Calculated properties

Q: What does r2SCAN meta-GGA give for Ba3SrNb2O9 in P6_3/m?
A: The crystal density is 5.56 g/cc, the energy relative to competing phases is -28 meV per atom and the E_coh per atom is 6.27 eV atom⁻¹.

Task: estimate the r2SCAN+rVV10 result for BaCaCl4 in I41/a.
Answer: crystal density 3.04 g/cc, energy relative to competing phases 53 meV per atom and E_coh per atom 4.48 eV atom⁻¹

Task: estimate the vdW-DF-cx result for orthorhombic dicalcium silicide in Pnma.
Answer: crystal density 2.25 g/cc and energy relative to competing phases -35 meV per atom
As measured, Ca2Si (Pnma) has a density of 2.17 g/cm³ (PbCl2 type).

Q: What does DFT (PBEsol) give for V2AlN in P6_3/mmc?
A: The crystal density is 5.20 g/cc, the energy relative to competing phases is 2 meV per atom and the density of states at the Fermi energy is 0.61 per eV per atom.

Q: What does r2SCAN+rVV10 give for monoclinic sulphur hexafluoride?
A: The crystal density is 2.95 g/cc, the energy relative to competing phases is -654 meV per atom and the E_coh per atom is 3.11 eV atom⁻¹.
In experiments on SF6 (phase not stated), the density is 2.51 g/cm³ (solid).

Task: estimate the rev-vdW-DF2 result for Li2BaMg2Ge2 in R-3m.
Answer: crystal density 3.62 g/cc, energy relative to competing phases -2 meV per atom and density of states at the Fermi energy 0.12 per eV per atom

Task: estimate the r2SCAN+rVV10 result for Nb2NiAl3 in R-3m.
Answer: crystal density 6.11 g/cc, E_coh per atom 5.50 eV atom⁻¹ and density of states at the Fermi energy 0.542 per eV per atom

Q: What does r2SCAN meta-GGA give for CrAlB in Cmcm?
A: The crystal density is 4.91 g/cc, the energy relative to competing phases is 1 meV per atom, the E_coh per atom is 4.75 eV atom⁻¹ and the density of states at the Fermi energy is 0.27 per eV per atom.

Q: What does r2SCAN+rVV10 give for Ba2Sn2Bi in Immm?
A: The crystal density is 6.53 g/cc, the energy relative to competing phases is 127 meV per atom, the E_coh per atom is 3.54 eV atom⁻¹ and the density of states at the Fermi energy is 0.64 per eV per atom.

Task: estimate the r2SCAN meta-GGA result for strontium metaborate (SrB2O4) in Pbcn.
Answer: crystal density 3.35 g/cc, energy relative to competing phases 7 meV per atom and E_coh per atom 6.56 eV atom⁻¹

Q: What does r2SCAN+rVV10 give for Cd5OS4 in I-4m2?
A: The crystal density is 5.14 g/cc, the energy relative to competing phases is 53 meV per atom and the E_coh per atom is 3.02 eV atom⁻¹.

Q: What does r2SCAN+rVV10 give for TlCoTe2 in P-3m1?
A: The crystal density is 8.56 g/cc, the energy relative to competing phases is 59 meV per atom, the E_coh per atom is 3.26 eV atom⁻¹ and the density of states at the Fermi energy is 0.29 per eV per atom.

Q: What does r2SCAN+rVV10 give for RbSF5 in Pnma?
A: The crystal density is 3.23 g/cc, the energy relative to competing phases is -37 meV per atom and the E_coh per atom is 3.37 eV atom⁻¹.

Task: estimate the r2SCAN meta-GGA result for ZnIn2SnAs4 in I-42m.
Answer: crystal density 5.51 g/cc, energy relative to competing phases 7 meV per atom and E_coh per atom 2.95 eV atom⁻¹

Q: What does r2SCAN meta-GGA give for Zn2GeSe4 in I-42m?
A: The crystal density is 5.02 g/cc, the energy relative to competing phases is 10 meV per atom and the E_coh per atom is 3.03 eV atom⁻¹.

Q: What does r2SCAN+D4 give for Hf3Se2 in I4/mmm?
A: The crystal density is 10.73 g/cc and the density of states at the Fermi energy is 0.29 per eV per atom.

Task: estimate the r2SCAN meta-GGA result for CaCu2Si in P6_3/mmc.
Answer: crystal density 4.58 g/cc, energy relative to competing phases -4 meV per atom, E_coh per atom 3.98 eV atom⁻¹ and density of states at the Fermi energy 0.30 per eV per atom

Task: estimate the r2SCAN+rVV10 result for LiCuIn2Se4 in I-4.
Answer: crystal density 5.13 g/cc, energy relative to competing phases 5 meV per atom and E_coh per atom 3.51 eV atom⁻¹

Task: estimate the r2SCAN meta-GGA result for Y4Al2O9 in P21/c.
Answer: crystal density 4.51 g/cc, energy relative to competing phases 20 meV per atom and E_coh per atom 6.98 eV atom⁻¹
As measured, it has a density of 4.497 g/cm³ (ceramic, 99.5% dense, spark plasma sintered at 1800 C, Archimedes).

Task: estimate the DFT (PBEsol) result for Sc3As2S in Immm.
Answer: crystal density 4.64 g/cc, energy relative to competing phases -3 meV per atom and density of states at the Fermi energy 0.28 per eV per atom

Task: estimate the r2SCAN meta-GGA result for Ta4W3Ru in Im-3m.
Answer: crystal density 17.32 g/cc, energy relative to competing phases -1 meV per atom, E_coh per atom 7.96 eV atom⁻¹ and density of states at the Fermi energy 0.31 per eV per atom

Task: estimate the r2SCAN+rVV10 result for AgZnGaS3 in Cm.
Answer: crystal density 4.56 g/cc, energy relative to competing phases 22 meV per atom and E_coh per atom 3.57 eV atom⁻¹

Task: estimate the r2SCAN meta-GGA result for ZrSn2O6 in P4_2/mnm.
Answer: crystal density 6.33 g/cc, energy relative to competing phases 47 meV per atom and E_coh per atom 5.70 eV atom⁻¹

Q: What does r2SCAN meta-GGA give for B2 PdAl in Pm-3m?
A: The crystal density is 7.80 g/cc, the energy relative to competing phases is 35 meV per atom, the E_coh per atom is 4.74 eV atom⁻¹ and the density of states at the Fermi energy is 0.30 per eV per atom.
In the lab, it shows a density of 7.812 g/cm³ (cubic, phase stable above 1128 K, X-ray).

Task: estimate the r2SCAN+D4 result for germanium tetrahydride (GeH4) in P2_12_12_1.
Answer: crystal density 1.91 g/cc and energy relative to competing phases 99 meV per atom

Task: estimate the DFT (PBEsol) result for Sc3AlC4 in Immm.
Answer: crystal density 3.85 g/cc, energy relative to competing phases -42 meV per atom and density of states at the Fermi energy 0.23 per eV per atom

Q: What does r2SCAN meta-GGA give for Ga2CS in I-42d?
A: The crystal density is 4.83 g/cc, the energy relative to competing phases is 117 meV per atom and the E_coh per atom is 4.33 eV atom⁻¹.

Q: What does r2SCAN meta-GGA give for Hf3Te in I-4?
A: The crystal density is 12.51 g/cc, the energy relative to competing phases is 41 meV per atom, the E_coh per atom is 5.73 eV atom⁻¹ and the density of states at the Fermi energy is 0.58 per eV per atom.

Q: What does r2SCAN+rVV10 give for Ba2InSbSe5 in Cmc2_1?
A: The crystal density is 5.59 g/cc, the energy relative to competing phases is -11 meV per atom and the E_coh per atom is 4.00 eV atom⁻¹.
Measurements on Ba2InSbSe5 (orthorhombic) find a density of 5.65 g/cm³ (153 K, calculated from X-ray cell).

Task: estimate the r2SCAN meta-GGA result for lithium calcium orthosilicate (Li2CaSiO4) in I-42m.
Answer: crystal density 2.97 g/cc, energy relative to competing phases -19 meV per atom and E_coh per atom 5.57 eV atom⁻¹

Task: estimate the r2SCAN meta-GGA result for BaMn3O6 in C2/m.
Answer: crystal density 5.76 g/cc, energy relative to competing phases 49 meV per atom, E_coh per atom 5.18 eV atom⁻¹ and density of states at the Fermi energy 0.15 per eV per atom

Task: estimate the r2SCAN meta-GGA result for Y3PtO in Cmcm.
Answer: crystal density 7.67 g/cc, energy relative to competing phases 63 meV per atom, E_coh per atom 6.00 eV atom⁻¹ and density of states at the Fermi energy 0.67 per eV per atom